Simulation summary

cadmium pyroarsenate (space group #2) | r2SCAN | E_f -1.4 eV atom⁻¹
rhombohedral ZIS | r2SCAN+D3(BJ) | E_f -0.8 eV atom⁻¹
CuAgIn₂S₃Te (space group #8) | MACE-MPA-0+D3(BJ) (machine-learned potential) | E_f -0.4 eV atom⁻¹
MgTiAu₄ (space group #65) | HSE06 | E_f -0.5 eV atom⁻¹
Sn₃CdO₄ (space group #166) | vdW-DF (remark: doubtful: it includes the strain energy of another functional's geometry) | E_f -1.0 eV atom⁻¹
Ti₂Mo₂Ru (space group #139) | r2SCAN | E_f -0.5 eV atom⁻¹
Mn₇Sn (space group #139) | r2SCAN (remark: not the ground state; doubtful) | E_f 0.0 eV atom⁻¹
Al5Sb4As (space group R-3m) | PET-OMAD-S (machine-learned potential) | E_f 0.0 eV atom⁻¹
Y₃AlTe₆ (space group #148) | r2SCAN | E_f -1.3 eV atom⁻¹
CsNiRhCl6 (space group P-31m) | rev-vdW-DF2 | E_f -1.0 eV atom⁻¹
OsCl2F6 (space group R-3) | LDA (remark: doubtful: it includes the strain energy of another functional's geometry) | E_f -1.5 eV atom⁻¹
V2Pt6B (space group Fm-3m) | OFR2 | E_f -0.3 eV atom⁻¹
La₄Pd₃Rh (space group #8), atomic ordering with Cc symmetry | PBEsol | E_f -0.8 eV atom⁻¹
AgBi₂PSe₂ (space group #119) | r2SCAN | E_f 0.0 eV atom⁻¹
Ga4SSe5 (space group C2/m) | HSE06 (remark: doubtful: it includes the strain energy of another functional's geometry) | E_f -0.4 eV atom⁻¹
YGe₂ (space group #191) | HSE06 (remark: doubtful: it includes the strain energy of another functional's geometry) | E_f -0.5 eV atom⁻¹